At the RPBE//rev-vdW-DF2 level, HCOOH* dissociation to COOH* + H* on CH2CHCHCH2/Mo(110) with 1.8 CH2CHCHCH2 species/nm² (simulation cell of 1.12 nm² in the surface plane) (remark: the layer has a lower arrangement that the search missed; the barrier may be too high, as the path starts above the reactants' lowest state) shows a reaction barrier measured from the adsorbed reactant of 0.19 eV, a reverse activation energy relative to the separately adsorbed products of 0.86 eV and a change in transition-state energy from the clean surface, with both energies relative to the gas of 0.04 eV.
At the r2SCAN+rVV10 level, an isolated H2S molecule on free-standing 1L h-BN with an 16-atom pyrene-type pore whose 10 rim atoms are each bonded to one H (physisorbed on the upper side of the relaxed defect, whose two faces are inequivalent) shows a calculated occupied–unoccupied gap at the Brillouin-zone centre (122-atom periodic sheet) of 4.98 eV.